Al(N(CH3)2)(hfac) adsorbed on Al/Cu-terminated θ-CuAl2(101), hfac: hexafluoroacetylacetonate; rev-vdW-DF2; shortest interfacial Al–Cu bond, adsorbate Al to surface Cu 2.36 Å; minimum Al-Al bond length between adsorbate and surface 2.79 Å; shortest interfacial N–Al bond, adsorbate N to surface Al 2.03 Å; shortest interfacial O–Al bond, adsorbate O to surface Al 1.95 Å; shortest interfacial C–Al bond, adsorbate C to surface Al 2.12 Å; adsorbate Al–N bond length 1.94 Å
Al(CH3CH(CH2)CH3)2(dmap) adsorbed on Al/Cu-terminated η2-CuAl(001) (axes b < c < a), dmap: 1-dimethylamino-2-propoxide; rev-vdW-DF2; shortest interfacial Al–Cu bond, adsorbate Al to surface Cu 2.46 Å; minimum Al-Al bond length between adsorbate and surface 2.92 Å; shortest interfacial O–Al bond, adsorbate O to surface Al 1.89 Å; shortest interfacial N–Al bond, adsorbate N to surface Al 2.19 Å; d_max(Al-C) within the adsorbate 2.05 Å; longest C-C bond length in the adsorbate 1.54 Å